{"compound": "monoclinic Al4GaP4Sb", "space_group": "No. 8", "system": "biaxially strained by -1.5% in the (001) plane", "method": "DFT (PBE)", "maximum distance from Al to its first-shell neighbors [angstrom]": 2.641, "ε_⊥ (normal to the (001) plane) [%]": 1.312}
{"compound": "orthorhombic intermetallic Y2Zr3Al3", "space_group": "No. 38", "method": "DFT (PBE)", "maximum distance from Al to its first-shell neighbors [angstrom]": 3.373}